Within optB88-vdW//rev-vdW-DF2, CN adsorbed on Si-terminated tetragonal MoSi2(112) (remark: the same calculation in rev-vdW-DF2 missed its lab check) is found to have an E_form (ref. CH4(g), NH3(g), H2(g)) of 2.14 eV.
Interstitial C in wurtzite CdS in P63mc was studied in r2SCAN+rVV10 with HSE06 band edges (remark: a lower state may be missing; such peaks were too low in GaN), where its PL band maximum ħω_max for radiative capture of a VBM hole in charge state 0 equals 0.88 eV.
antiparallel bilayer SnSe2 with AbC AcB stacking (sites lettered from the bottom, anions in capitals) was studied in rev-vdW-DF2 with spin-orbit coupling (remark: not checked against measurements), where its atom-averaged electrostatic potential of the upper layer minus that of the lower layer equals 37.5 mV.
Within ωB97M-V/SMD//B3LYP-D4, aqueous Si-N acid hydrolysis of Si(NHSiH3)2(NH2)-NH2 (SiN cluster model) with H3O⁺ (3 further explicit waters, etchant at 1 mol/L, associative path) (remark: this method missed its lab check; the vibrations don't confirm a saddle; ωB97M-V's Si-N barriers are far below those from measured etch rates) is found to have a gas-phase electronic component of the free-energy barrier at 25 °C of 49.2 kJ/mol, an implicit-solvent correction to the activation free energy at 25 °C of -36.1 kJ/mol, a ZPE contribution to ΔG‡ at 25 °C of 3.9 kJ/mol, a thermal enthalpy term ΔH‡_therm of the Gibbs energy of activation at 25 °C of -2.8 kJ/mol and an entropic barrier −TΔS‡ at 25 °C of 7.0 kJ/mol.
ZrSi2-type HfGe2 (r2SCAN structure, axes c < a < b) was studied in r2SCAN + Boltzmann transport with a constant mean free path (remark: this method missed its lab check; so anisotropic that a polycrystal's value can lie far from the mean), where its ordinary Hall effect (OHE) coefficient in a weak a-axis magnetic field at 295 K (negative for electrons) equals -26.7 ×10⁻¹⁰ m³/C, its ordinary Hall coefficient for B ∥ b and ωcτ ≪ 1 at 295 K (RH < 0 for electrons) equals -7.70 ×10⁻¹⁰ m³/C, its ordinary Hall coefficient R0 in the low-field limit (T = 295 K, H ∥ c, negative for electrons) equals -27.3 ×10⁻¹⁰ m³/C and its ordinary Hall effect (OHE) coefficient averaged over orientations at 295 K (weak field, negative for electrons) equals -20.6 ×10⁻¹⁰ m³/C.
Within LC-ωPBE-D3(BJ)/SMD//B3LYP-D4, Si-Si bond cleavage in Si(SiH3)2(OH)-SiH3 (a cluster model of silicon) by HF in aqueous solution (6 further explicit waters, etchant at 1 mol/L, associative path) (remark: this method missed its lab check; the change with temperature is unreliable) is found to have a log10(k_Eyring/s⁻¹) per bond at 80 °C with 1 mol/L etchant of -5.8.
An O atom (of a hydroxyl; neighbours Ga at 1.92 Å (which has 5 O), In at 2.18 Å (5 O); H at 0.971 Å; 0.97 Å from the defect) at interstitial H (charge -1; as a hydroxyl; nearest metals Ga at 2.4 Å, In at 2.7 Å, Ga at 2.7 Å, In at 2.9 Å and Ga at 3.2 Å) in amorphous InGaZnO4 (cooled at 3 K/ps) was studied in r2SCAN ΔSCF (remark: a learned potential made the glass; it may ionize in a larger cell; metals trap two of the electrons, and in HSE06 such forms are almost never as stable as charge +1; without the cell's charged background, about 0.2 eV higher per unit of positive charge), where its ΔBE(O 1s) relative to the O mean in the defect-free film equals 1.23 eV.
An ordered alloy with Be on 1 of 16 Si sites in Si in Fd-3m (neutral Si15Be cell of symmetry F-43m, in tension along [111], other stresses relaxed) was studied in GGA-PBEsol, where its true stress in tension at 15% strain equals 17.8 GPa, its true stress in tension at 17.5% strain equals 19.8 GPa, its true stress in tension at 20% strain equals 20.6 GPa, its true stress in tension at 22.5% strain equals 21.0 GPa and its true stress in tension at 25% strain equals 20.5 GPa.
Within transition-state theory on PBEsol with r2SCAN+rVV10's prefactor, a single Rh adatom at an A step (with a square microfacet) of Cu(111) (remark: the same calculation in r2SCAN+rVV10 missed its lab check on barriers; the adatom is metastable, as it's lower once it enters or rearranges the surface; the prefactor is assumed, and may be tenfold off) is found to have a step-edge exchange rate per path for adatom descent at 25 °C of 4.7e+10 s⁻¹ and a step-edge exchange rate per path for adatom descent at 100 °C of 1e+11 s⁻¹.
Within r2SCAN ΔSCF on r2SCAN+rVV10 geometries, a C atom (in C9H16HfN2; bonded to 3 H and N; one of 3 alike) of the adsorbed product of the step O-Hf(C5H5)(NMe2)2* + H → O-Hf(C5H5)(NMe2)(NMeCH2)* + H2 (earlier: HfCp(NMe2)3 binds at O-H and loses NMe2 as HNMe2) on SiO2(101) (α-cristobalite, single SiOH: 4.9 nm⁻²) (coverage 0.61 per nm²) (remark: not checked against measurements; the product may have lower forms) is found to have a C 1s core-level shift relative to C bonded to 3 H and one N in gas-phase CpHf(NMe2)3 of 0.35 eV, an initial-state component of the C 1s chemical shift with respect to C with one N and 3 H neighbours in cyclopentadienyl tris(dimethylamino)hafnium vapour of 0.82 eV and a C 1s binding energy shift due to final-state effects (reference: C attached to 3 H and one N in an isolated CpHf(NMe2)3 molecule) of -0.47 eV.
Pca21-phase HfO2 with tin on 3.12% of its cation sites and charge-uncompensated vacancies on 3.12% of its O sites (stress-free, one quasi-random Hf31SnO62 cell, single domain, axis 1 the long one and 3 along the polarization as counted from fluorite) was studied in r²SCAN (remark: not checked against measurements), where its piezoelectric charge constant d33 equals -1.2 pm/V, its piezoelectric charge constant d31 equals -4.1 pm/V, its piezoelectric charge constant d32 equals -2.4 pm/V, its piezoelectric charge constant d15 equals -3.6 pm/V, its piezoelectric charge constant d24 equals 6.2 pm/V and its effective piezoelectric coefficient d33,f of a clamped film along c equals -3.04 pm/V.
gaseous MoOCl2⁻ (doublet, anion of: dichlorooxomolybdenum) was studied in ωB97X-D3(BJ), where its ω_harm (mode 1 of 6, numbered by increasing wavenumber) equals 93 cm⁻¹, its ω_harm (mode 2 of 6, numbered by increasing wavenumber) equals 140 cm⁻¹, its ω_harm (mode 3 of 6, numbered by increasing wavenumber) equals 189 cm⁻¹, its ω_harm (mode 4 of 6, numbered by increasing wavenumber) equals 324 cm⁻¹, its ω_harm (mode 5 of 6, numbered by increasing wavenumber) equals 376 cm⁻¹ and its ω_harm (mode 6 of 6, numbered by increasing wavenumber) equals 1060 cm⁻¹.
Within PBEsol ΔSCF on r2SCAN geometries, a vacancy of As next to a vacancy of Ga in CuAu-I ordered InGaAs2 in P-4m2 (In and Ga in alternate (001) planes (the real alloy is mostly random), charge 0, atom: Ga with 3 As at 2.41 Å, 3.1 Å from the defect) (remark: such values missed their lab check, which had only other elements; one k-point can split like atoms by about 0.3 eV) is found to have a Ga 2p core-level binding energy shift from the defect-free crystal of 0.36 eV.
Within r²SCAN, Sn on Si's site in Si2N2O in Cmc21 (in its lowest form at each charge) (remark: not checked against measurements) is found to have a V_rel (q = 0) of 11.3 Å3, a dE_f/dε for biaxial strain in the (001) plane, tension positive, q = 0 of -162 meV/% and a strain coefficient of the formation energy for uniaxial stress along [100], tension positive, charge state q = 0 of -78 meV/%.
A surface Ti atom (bonded to H and 8 Si; level with the adsorbate-free surface's top heavy atom) beside intact adsorbed SiH2Cl2 on bare (001) surface of C54-TiSi2 (coverage 0.64 per nm²) was studied in RPBE ΔSCF on r2SCAN+rVV10 geometries (remark: its lab check passed, but had no case like this; the thin slab distorts; the surface is metastable, as it has a lower form; its calibration, in a metal, may not carry over; at best metastable, as a reacted form is lower), where its Ti 2p3/2 core-level binding energy relative to EF (calibrated against one experimental peak) equals 453.91 eV.
YNi4Si in Cmmm (r2SCAN structure, axes c < a < b) was studied in r2SCAN with spin–orbit coupling + Boltzmann transport with a constant mean free path (remark: the same calculation in r2SCAN missed its lab check), where its ordinary Hall effect (OHE) coefficient in a weak a-axis magnetic field at 295 K (negative for electrons) equals 0.738 ×10⁻¹⁰ m³/C, its ordinary Hall coefficient for B ∥ b and ωcτ ≪ 1 at 295 K (RH < 0 for electrons) equals 0.357 ×10⁻¹⁰ m³/C, its ordinary Hall coefficient R0 in the low-field limit (T = 295 K, H ∥ c, negative for electrons) equals -0.444 ×10⁻¹⁰ m³/C and its ordinary Hall effect (OHE) coefficient averaged over orientations at 295 K (weak field, negative for electrons) equals 0.217 ×10⁻¹⁰ m³/C.